Calculated properties

- Mg2Zn5Al2O14H14Br4Cl2F4 in P1: r2SCAN+rVV10 with independent particles and HSE06's gap, at long wavelengths long-wavelength birefringence in the independent-particle approximation 0.469, index of refraction n(λ → ∞) at the independent-particle level 1.76
- mercurous tungstate in No. 14: r2SCAN with independent particles and HSE06's gap, at long wavelengths long-wavelength birefringence in the independent-particle approximation 0.474, index of refraction n(λ → ∞) at the independent-particle level 2.27
- Mg6MnS8 in No. 225: an independent-particle absorption spectrum (r2SCAN, shifted to HSE06's gap) long-wavelength birefringence in the independent-particle approximation 0.000, index of refraction n(λ → ∞) at the independent-particle level 2.50, IPA optical dielectric constant 6.25, theoretical maximum solar cell efficiency for a film 100 nm thick 14.8 %, computed energy of the absorption threshold above the fundamental gap 0.47 eV
- CaTi2O4 in Cmcm: r2SCAN+U with independent particles and r2SCAN+U's gap, at long wavelengths long-wavelength birefringence in the independent-particle approximation 0.011, index of refraction n(λ → ∞) at the independent-particle level 2.25
- rhodium vanadate in No. 12: r2SCAN+U with independent particles and r2SCAN+U's gap, at long wavelengths long-wavelength birefringence in the independent-particle approximation 0.262, index of refraction n(λ → ∞) at the independent-particle level 2.87
- indium monosulfide in No. 166: r2SCAN+rVV10 with independent particles and HSE06's gap, at long wavelengths long-wavelength birefringence in the independent-particle approximation 0.152, index of refraction n(λ → ∞) at the independent-particle level 2.55
- KUS3 in No. 63: r2SCAN with independent particles and HSE06's gap, at long wavelengths long-wavelength birefringence in the independent-particle approximation 0.371, index of refraction n(λ → ∞) at the independent-particle level 2.47
- CuSbTeSe in No. 186: r2SCAN with independent particles and HSE06's gap, at long wavelengths long-wavelength birefringence in the independent-particle approximation 0.727, index of refraction n(λ → ∞) at the independent-particle level 4.68
- MgAl2SnS5 in P-3m1: r2SCAN+rVV10 with independent particles and HSE06's gap, at long wavelengths long-wavelength birefringence in the independent-particle approximation 0.026, index of refraction n(λ → ∞) at the independent-particle level 2.52
- Li2Sr4Ca7Si4S14 in P-3m1: r2SCAN+rVV10 with independent particles and HSE06's gap, at long wavelengths long-wavelength birefringence in the independent-particle approximation 0.048, index of refraction n(λ → ∞) at the independent-particle level 2.30
- rock-salt barium oxide: r2SCAN with independent particles and HSE06's gap, at long wavelengths long-wavelength birefringence in the independent-particle approximation 0.000, index of refraction n(λ → ∞) at the independent-particle level 1.92; vs measured: refractive index 1.98 (at 589 nm, made by fusion)
- K2TeSe in No. 157: r2SCAN with independent particles and HSE06's gap, at long wavelengths long-wavelength birefringence in the independent-particle approximation 0.668, index of refraction n(λ → ∞) at the independent-particle level 2.09
- Mg2AsI6Br in C2/m: r2SCAN with independent particles and HSE06's gap, at long wavelengths long-wavelength birefringence in the independent-particle approximation 0.154, index of refraction n(λ → ∞) at the independent-particle level 2.20
- InTeBr in No. 156: r2SCAN+rVV10 with independent particles and HSE06's gap, at long wavelengths long-wavelength birefringence in the independent-particle approximation 0.105, index of refraction n(λ → ∞) at the independent-particle level 2.41
- Ba3ZrSnO6 in No. 167: r2SCAN with independent particles and HSE06's gap, at long wavelengths long-wavelength birefringence in the independent-particle approximation 0.102, index of refraction n(λ → ∞) at the independent-particle level 2.18
- infinite-layer CaCuO2: r2SCAN+U+rVV10 with independent particles and r2SCAN+U+rVV10's gap, at long wavelengths long-wavelength birefringence in the independent-particle approximation 0.740, index of refraction n(λ → ∞) at the independent-particle level 2.57